First-principles data

formula & system & method & remark & log10 of the net rate per site in s⁻¹, ignoring competing reactions (150 °C) & log10 of the net rate per site in s⁻¹, ignoring competing reactions (250 °C) & log10 of the net rate per site in s⁻¹, ignoring competing reactions (350 °C) & log10 of the net rate per site in s⁻¹, ignoring competing reactions (450 °C) \\
\hline
amorphous HfO₂ surface bearing 6.7 OH groups per nm² & reaction C5H7O2* + H2O → Hacac + OH* at a full inhibitor layer of acetylacetone (enol) (bound by Hacac + OH* → C5H7O2* + H2O; 3.3 per nm²), cell footprint 1.19 nm², gas pressure set to 10 Pa & transition-state theory on HSE06-D3(BJ)//r²SCAN+rVV10 & r2SCAN+rVV10 missed its lab check on layers' densities and losses; a lower path may exist; one patch of a glass that a learned potential made; the loss may only thin the layer; the saddle may be that of another motion & -14.4 & -11.5 & -9.5 & -8.0 \\